ordered Ge0.25Si0.75O2 (space group P3, No. 143), ε_biax = +1% in the (10-10) plane / PBE / unit-cell edge length c: 8.932 Å / density: 2.322 g/cm³ / ⟨dNN⟩: 1.647 Å / minimum first-shell distance around O: 1.632 Å / longest O–neighbour distance in the first coordination sphere: 1.768 Å / out-of-plane strain normal to (10-10): -0.394 %
γ′-Fe4C (space group Pm-3m) / PBE / density of states within about 0.2 eV of the Fermi energy: 1.057 states/eV per atom / spin polarisation near the Fermi level: -70.53 % / maximum site-projected spin moment: 3.029 Bohr magnetons
InGa2AlO6 (space group Cm, No. 8) / PBEsol / formation energy from the elements: -2.1 eV/atom
SiO2 (space group Pna21), -1.5% biaxial strain in the (001) plane / vdW-DF2 (remark: doubtful) / mh* (harmonic average over directions): 6.293 m_0